Simulation summary

DFT (r2SCAN) run on iridium (space group Fm-3m, no. 225), under uniaxial tension along [111], all other stress components relaxed (remark: not checked against measurements; approximate; only a few wavevectors were tested) finished: true stress at the onset of the first instability (soft phonon mode) = 37.3 GPa, nominal tensile strain at the onset of instability = 7.5 %
ωB97X-D3(BJ) run on gaseous NbF4(NHMe), name: tetrafluoro(methylamido)niobium finished: Hirshfeld charge of the niobium atom = 1.07 e, lowest F Hirshfeld atomic charge = -0.26 e, most positive fluorine Hirshfeld atomic charge = -0.25 e, Hirshfeld charge on the methylamido ligand = -0.06 e
r2SCAN+rVV10 run on wurtzite AlN with Be on 6.25% of the cation sites and compensating vacancies on 2.08% of the N sites, stress-free, one quasi-random Al45Be3N47 cell, single domain (remark: not checked against measurements) finished: second-order elastic constant C11 = 381 GPa, second-order elastic constant C12 = 134 GPa, second-order elastic constant C13 = 105 GPa, second-order elastic constant C33 = 356 GPa, second-order elastic constant C44 = 115 GPa
DFT (r2SCAN) run on underdense amorphous InGaZnO4 of density 5.24 g/cm³, In atom (bonded to 6 O; 2.80 Å from the defect) at interstitial H (charge +1; as a hydroxyl; nearest metals Zn at 2.4 Å, Zn at 2.4 Å, In at 2.7 Å, In at 2.7 Å and In at 2.7 Å) (remark: such values missed their lab check, which had only other elements; a learned potential made the glass) finished: ¹¹⁵In NMR quadrupolar coupling parameter C_Q = -216 MHz, EFG tensor asymmetry = 0.23
LAK on r2SCAN geometries run on amorphous indium gallium zinc oxide with an atomic ratio of In:Ga:Zn = 1:3:2, O atom (bonded to 2 In, 1 Ga and 1 Zn; 3.81 Å from the defect) at interstitial H (charge +1; as a hydroxyl; nearest metals Ga at 2.4 Å, In at 2.7 Å, In at 2.7 Å, Ga at 3.0 Å and Zn at 3.3 Å) (remark: such values missed their lab check; a learned potential made the glass) finished: oxygen-17 quadrupolar coupling C_Q = -2.96 MHz
scalar-relativistic ωB97M-V run on isolated neutral N–Re atom pair, lowest electronic state found, relative to the separated-atom limit (remark: not checked against measurements) finished: E_int at R = 0.5 Å = 782.5 eV, E_int at R = 0.6 Å = 430.0 eV, E_int at R = 0.7 Å = 240.8 eV
HSE06 ΔSCF on r2SCAN+rVV10 geometries run on amorphous Al2O3 bearing 7.2 fluorine atoms per square nanometer, O atom (bonded to H and C; donating an H bond to F) of intact adsorbed acetic acid, θ = 0.90 nm⁻² (remark: its lab check passed, but had no case like this; one small patch, and a learned potential made the glass; the surface is metastable, as it has a lower form) finished: EB(O 1s) (adsorbate-free surface E_vac = 0, calibrated to one experimental line) = 541.21 eV, O 1s relative binding energy (substrate line set to zero) = 3.49 eV
LAK on r2SCAN geometries run on InAs (F-43m) with Ge replacing 3.7% of the As atoms (6.6×10²⁰ cm⁻³), regular array of uncharged dopant atoms, r2SCAN+rVV10-optimized cell of the undoped host, spin-orbit effects omitted (remark: the same calculation in HSE06 missed its lab check) finished: calculated shift in band-gap energy when the undoped host is given as many holes, balanced by a uniform negative background charge = 0.006 eV, optical gap widening in a charged cell of the undoped host with as many holes and a uniform negative background = 0.387 eV, Drude effective mass of the pure host with as many valence-band holes on a homogeneous negative background = 0.497 mₑ, bare plasma energy of the undoped host with the same number of holes in jellium = 1.35 eV
rev-vdW-DF2 run on C2 on Mo(111) finished: nearest surface Mo distance from adsorbate C = 2.21 Å, C–C bond distance in the adsorbate = 1.41 Å
DFT (r2SCAN) run on aluminium nitride, vacancy on the N sublattice paired with Ge incorporated on the Al sublattice, lowest-energy configuration for each charge state (remark: not checked against measurements) finished: charge-state +1 relaxation volume, Fermi level pinned to the valence band edge = 1.2 Å³, relaxation volume in charge state +1 with the Fermi level at the conduction band minimum = 8.0 Å³, dE_f/dε_∥ ((001) biaxial strain, tension positive, charge state +1, EF = E_VBM) = 62 meV/%, rate of change of the formation energy with uniaxial-stress tensile strain along [100], q = +1, Fermi energy at the valence band edge, lowest value over orientations = 0 meV/%, maximum strain derivative of the defect formation energy over orientations, uniaxial tension along [100], charge state +1, Fermi level at the VBM = 66 meV/%
rev-vdW-DF2 run on adsorbed CH3 on Al/Sc-terminated Al3Sc(111) (remark: this method missed its lab check) finished: binding energy to the surface (negative if bound) = -2.17 eV, formation energy (reference species: CH4(g), H2(g)) = 0.29 eV
rev-vdW-DF2 run on elementary step cyclo[C(CH2CH3)(SiCl2)CHCHCHCH]* → C5H4Et* + SiCl2* on IrSi(011) (Si termination, cell axes b < a < c) (remark: this method missed its lab check) finished: forward barrier Ea,fwd, referenced to the adsorbed reactant = 1.02 eV
ωB97M-V without VV10//ωB97X-D3(BJ) run on gaseous BH(PH3), name: hydrido(phosphine)boron finished: dipole moment = 3.08 D
rev-vdW-DF2//r2SCAN+rVV10 run on initially bare Pd(111), after adsorbing 5.1 H per nm², reaction H(g) → H(surface), 0.79 nm² cell (remark: r2SCAN+rVV10 missed its lab check; its electronic state is in doubt; r2SCAN+rVV10's magnetism here may be an artefact) finished: coverage-averaged reaction energy, 0 → this coverage = -2.97 eV
ωB97M-V/SMD//B3LYP-D4 run on the aqueous cleavage of the Si-O bond of SiH(OH)2-OSiH3 (a cluster model of hydrogen silsesquioxane) by H3PO4, 3 further explicit waters, etchant at 1 mol/L, associative path (remark: this method missed its lab check; the change with temperature is unreliable) finished: Gibbs free energy barrier at 80 °C (largest rise from the reactants or any preceding minimum) = 83.1 kJ/mol, common logarithm of the transition-state theory (TST) rate per bond per second in 1 molar etchant at 80 °C = 0.6, Gibbs free energy barrier at 160 °C (largest rise from the reactants or any preceding minimum) = 100.3 kJ/mol, common logarithm of the transition-state theory (TST) rate per bond per second in 1 molar etchant at 160 °C = 0.9
r2SCAN ΔSCF on r2SCAN+rVV10 geometries run on amorphous HfO2 surface with OH at an areal density of 6.7 nm⁻², N atom (bonded to 2 C and Hf; one of 2 alike) of intact adsorbed Hf(NMe2)4, θ = 0.84 nm⁻² (remark: not checked against measurements; one small patch, and a learned potential made the glass; at best metastable, as a reacted form is lower; a bond of the surface opens) finished: core-level shift (CLS) of N 1s referenced to the N atom with 2 C and one Hf as nearest neighbors in an isolated Hf(NMe2)4 molecule = -0.78 eV, N 1s binding-energy shift excluding final-state relaxation (reference: N bonded to 2 C and Hf in the gas-phase Hf(NMe2)4 precursor) = -0.04 eV, core-hole screening contribution to the N 1s core-level shift with respect to N bound to 2 C and Hf in gas-phase TDMAH = -0.74 eV